Computed values

## Mg2RuZn (Imm2)
r²SCAN results
shear elastic modulus: 44.5 GPa
Young modulus: 114 GPa
Poisson's coefficient ν: 0.29
ρ_calc: 5.70 g/cc
hydrostatic bulk modulus: 85.8 GPa
universal anisotropy index (5G_V/G_R + K_V/K_R − 6): 2.6

## tetragonal Ba-Ag-Bi compound BaAg2Bi2 (I4/mmm, tetragonal)
r²SCAN+rVV10 results
mean Bader effective charge Q_B of Ba: 1.31 e
mean Bader effective charge Q_B of Ag: -0.19 e
mean Bader effective charge Q_B of Bi: -0.47 e